{"compound": "Rb2PdPb5", "space_group": "No. 63", "method": "r²SCAN+rVV10", "volume [Å³ per atom]": 39}
{"compound": "LiEu2CuSb2", "space_group": "Pmma", "method": "DFT-r2SCAN", "bulk modulus [GPa]": 45}